According to r2SCAN ΔSCF on r2SCAN+rVV10 geometries, a C atom (in C4H15HfN2O3Si; bonded to 3 H and N; C-N 1.47 Å; one of 3 alike) of the adsorbed product of the step Hf-O-H* + SiH(NMe2)3 → Hf-O-SiH(NMe2)2* + HNMe2 (earlier: HfCl4 binds at O-H and loses Cl as HCl, then H2O replaces the grafted group's Cl with OH, releasing HCl (three times)) on α-cristobalite SiO2(101) with 4.9 single silanols per nm² (coverage 0.61 per nm²) (remark: its lab check passed, but had no case like this; the product may have lower forms) has a C 1s core-level binding energy (CLBE, from the surface's pre-adsorption vacuum level, aligned to one measured peak) of 291.74 eV.
At the r2SCAN ΔSCF on r2SCAN+rVV10 geometries level, a C atom (in C13H17Hf; bonded to 3 C and Hf; one of 2 alike) of the adsorbed product of the step O-H* + Hf(MeCp)2Me(OMe) → O-Hf(MeCp)2Me* + MeOH on hydroxylated m-HfO2(-111) with terminal and bridging OH coverages of 2.3 and 2.3 nm⁻² (adsorbed at an areal density of 0.76/nm²) (remark: its lab check passed, but had no case like this; the product may have lower forms) shows a C 1s core-level binding energy (CLBE, from the surface's pre-adsorption vacuum level, aligned to one measured peak) of 289.61 eV.
According to RPBE ΔSCF on r2SCAN+rVV10 geometries, a C atom (bonded to O and W, and to 2 Ru of the surface) of intact adsorbed W(CO)6 on pristine ruthenium (0001) substrate (adsorbed at an areal density of 0.99/nm²) (remark: its lab check passed, but had no case like this; at best metastable, as a reacted form is lower) has a C 1s binding energy (referenced to the Fermi level, calibrated to one measured line) of 285.34 eV.